compound & symmetry & theory & remark & result \\
\hline
Mn$_3$Fe$_2$Co & Pm, no. 6 & WC & doubtful: it includes the strain energy of another functional's geometry & ΔH$_f$ 0.10 eV atom⁻¹ \\
Zn$_4$HgS$_2$Te$_3$ & Cm, no. 8 & PBEsol & - & average electron effective mass 0.08 mₑ \\